DFT results

| formula | case | theory | remark | ⁵⁵Mn quadrupole coupling constant CQ [MHz] |
|---|---|---|---|---|
| gallium nitride | defect pair of F at the N position and Mn at the Ga position, charge +2, spin 2, about Cs symmetry, nucleus: Mn with 3 N at 1.90 to 1.92 Å and 1 F at 2.29 Å, part of the defect and with the most spin | PBEsol on HSE06 geometries | not checked against measurements | -79.5 |